tetragonal rutile tin dioxide, Cd replacing Sn, most favourable atomic arrangement for each defect charge by DFT (r2SCAN) (remark: the supercell may bias an open shell's anisotropy; not checked against measurements) → slope of the formation energy with tensile biaxial strain in the (001) plane (charge 0) -38 meV/%, slope of the formation energy with tensile strain under uniaxial stress along [100] (charge 0) -8 meV/%
α-alumina, Y replacing Al paired with Mg replacing Al, most favourable atomic arrangement for each defect charge by HSEsol (remark: the supercell may bias an open shell's anisotropy; not checked against measurements) → slope of the formation energy with tensile biaxial strain in the (001) plane (charge 0) -503 meV/%, slope of the formation energy with tensile strain under uniaxial stress along [100] (charge 0, minimum over orientations) -216 meV/%, slope of the formation energy with tensile strain under uniaxial stress along [100] (charge 0, maximum over orientations) -148 meV/%
ordered Hf0.5Zr0.5O2 in Pc, #7, W replacing Hf paired with Al replacing Zr, ordered alloy, lowest-energy configuration for each charge state by DD-r²SCAN (remark: the supercell may bias an open shell's anisotropy; not checked against measurements) → slope of the formation energy with tensile biaxial strain in the (001) plane (charge -1, Fermi level at the valence band top) 104 meV/%, slope of the formation energy with tensile strain under uniaxial stress along [100] (charge -1, Fermi level at the valence band top) 23 meV/%
monoclinic hafnium oxide in P2_1/c, #14, Sr replacing Hf paired with Nb replacing Hf, most favourable atomic arrangement for each defect charge by DFT (r2SCAN) (remark: the pair may not be bound; the supercell may bias an open shell's anisotropy; not checked against measurements) → slope of the formation energy with tensile biaxial strain in the (001) plane (charge -3, Fermi level at the valence band top) -368 meV/%, slope of the formation energy with tensile strain under uniaxial stress along [100] (charge -3, Fermi level at the valence band top) -218 meV/%
alpha-quartz SiO2 in P3221, Zr on Si's site next to interstitial Cu, in its lowest form at each charge by hybrid DFT (HSE06) (remark: the supercell may bias an open shell's anisotropy; not checked against measurements) → slope of the formation energy with tensile biaxial strain in the (001) plane (charge +2, Fermi level at the valence band top) -87 meV/%, slope of the formation energy with tensile strain under uniaxial stress along [100] (charge +2, Fermi level at the valence band top, minimum over orientations) -114 meV/%, slope of the formation energy with tensile strain under uniaxial stress along [100] (charge +2, Fermi level at the valence band top, maximum over orientations) 23 meV/%
monoclinic gallium oxide, interstitial Li atom paired with Zn replacing Ga, most favourable atomic arrangement for each defect charge by hybrid DFT (HSE06) (remark: the supercell may bias an open shell's anisotropy; not checked against measurements) → slope of the formation energy with tensile biaxial strain in the (001) plane (charge +1, Fermi level at the valence band top) -246 meV/%, slope of the formation energy with tensile strain under uniaxial stress along [100] (charge +1, Fermi level at the valence band top) -142 meV/%
rhombohedral LaAlO3 in R-3c, N on O's site next to N on O's site, in its lowest form at each charge by DD-r²SCAN (remark: rough, as the host's stress is far from linear; the supercell may bias an open shell's anisotropy; not checked against measurements) → slope of the formation energy with tensile biaxial strain in the (001) plane (charge +3, Fermi level at the valence band top) -304 meV/%, slope of the formation energy with tensile strain under uniaxial stress along [100] (charge +3, Fermi level at the valence band top, minimum over orientations) -83 meV/%, slope of the formation energy with tensile strain under uniaxial stress along [100] (charge +3, Fermi level at the valence band top, maximum over orientations) -53 meV/%
A-lanthanum oxide, N replacing O paired with Hf replacing La, most favourable atomic arrangement for each defect charge by DFT (r2SCAN) (remark: the supercell may bias an open shell's anisotropy; not checked against measurements) → slope of the formation energy with tensile biaxial strain in the (001) plane (charge -1, Fermi level at the valence band top) -19 meV/%, slope of the formation energy with tensile strain under uniaxial stress along [100] (charge -1, Fermi level at the valence band top, minimum over orientations) -65 meV/%, slope of the formation energy with tensile strain under uniaxial stress along [100] (charge -1, Fermi level at the valence band top, maximum over orientations) 27 meV/%